Calculated properties

PBEsol run on FePt (iron platinum) (space group P4/mmm), (001) cleavage, L10 ordering (remark: this method missed its lab check; leaves out plastic flow and lattice trapping) finished: minimum Griffith mode-I fracture toughness over crack-front directions = 1.24 MPa m^0.5, maximum Griffith mode-I fracture toughness over crack-front directions = 1.28 MPa m^0.5